DFT results

crystal, system, functional, remark, reaction energy of the ligand's uptake [eV]
AgCl surface with (100) orientation, "reaction Ag* + Cl* + C2H6(g) → Ag(C2H5)* + HCl(g) at a top Ag atom (originally bonded to 4 Cl), in-plane supercell area: 1.81 nm2", r2SCAN+rVV10, "not checked against measurements; a state may be metastable; the whole slab distorted, so it may not be the real surface", 1.97
HfF₄(100) plus one HfF₄ unit, "reaction Hf(OCH3)3* + F* + CH3OH(g) → Hf(OCH3)4* + HF(g) at the added Hf atom (originally bonded to 6 F), in-plane supercell area: 1.52 nm2", rev-vdW-DF2//r2SCAN+rVV10, not checked against measurements, 0.53
α-AlF3(01-12) at its sixfold site, "reaction Al* + F* + CH3SH(g) → Al(SCH3)* + HF(g) at a top Al atom (originally bonded to 6 F), 1.92 nm² cell", RPBE//r2SCAN+rVV10, not checked against measurements, 1.10
amorphous ZrF₄ model, "reaction ZrH2* + F* + SiH4(g) → ZrH3* + SiH3F(g) at a top Zr atom (originally bonded to 6 F), in-plane supercell area: 1.39 nm2", HSE06-D3(BJ)//r2SCAN+rVV10, not checked against measurements; one site of one small amorphous model, 0.64
β-PbF₂ (111) surface, "reaction Pb* + pyridine(g) → Pb(py)* (py = pyridine) at a top Pb atom (originally bonded to 7 F), in-plane supercell area: 1.35 nm2", HSE06-D3(BJ)//r2SCAN+rVV10, not checked against measurements, -0.67
"fluorinated monoclinic ZrO2(-111), with 18.0 F per nm²", "reaction Zr(Me2amd)2* + F* + H(Me2amd)(g) → Zr(Me2amd)3* + HF(g) (Me2amd = N,N'-dimethylacetamidinate) at a top Zr atom (originally bonded to 6 F; already out on the surface, 6.4 Å from its lattice site), in a rebuilt form of the surface, 1.33 nm² cell", r2SCAN+rVV10, "not checked against measurements; includes a rearrangement of the surface; the surface has many rebuilt forms, and lower ones may exist; the surface is metastable, as it has a lower form", 0.50
clean (110) facet of rutile-structured TiO₂, "reaction Ti(dmae)2* + Hdmae(g) → Ti(dmae)3* + H* (on O) (dmae = 2-dimethylaminoethoxide) at a top Ti atom (originally bonded to 5 O), in-plane supercell area: 1.15 nm2", RPBE//r2SCAN+rVV10, not checked against measurements; a state may be metastable; crowded by its periodic images; sensitive to the slab's thickness, -0.06
SnF4(001), "reaction Sn* + F* + Htfac(g) → Sn(tfac)* + HF(g) (tfac = trifluoroacetylacetonate) at a top Sn atom (originally bonded to 6 F), 1.65 nm² cell", r2SCAN+rVV10, not checked against measurements, -0.28
MgCl₂ surface with (101̄4) orientation, "reaction Mg* + SMe2(g) → Mg(SMe2)* at a top Mg atom (originally bonded to 5 Cl), in-plane supercell area: 1.56 nm2", rev-vdW-DF2//r2SCAN+rVV10, not checked against measurements, -0.84
ScF3(100) at its sixfold site, "reaction Sc* + F* + H(Me2amd)(g) → Sc(Me2amd)* + HF(g) (Me2amd = N,N'-dimethylacetamidinate) at a top Sc atom (originally bonded to 6 F), 1.62 nm² cell", HSE06-D3(BJ)//r2SCAN+rVV10, not checked against measurements, -0.24
"fluorinated rutile SnO2(110), with 9.3 F per nm²", "reaction Sn(CH3)2* + F* + CH4(g) → Sn(CH3)3* + HF(g) at a top Sn atom (originally bonded to 5 O and 1 F), 1.29 nm² cell", rev-vdW-DF2//r2SCAN+rVV10, not checked against measurements; a state may be metastable; sensitive to the slab's thickness, 1.33
"fluorinated MgO(111), with 13.1 F per nm²", "reaction MgCl* + F* + SiCl4(g) → MgCl2* + SiFCl3(g) at a top Mg atom (originally bonded to 3 O and 3 F), in-plane supercell area: 1.22 nm2", r2SCAN+rVV10, not checked against measurements; a state may be metastable, 0.33